Compound	Space group	Theory	Closest Te–O contact distance [angstrom]	Closest Sc–O contact distance [angstrom]	Closest La–O contact distance [angstrom]
LaScTeO₆	P3̄1c	r2SCAN	1.93	2.11	2.46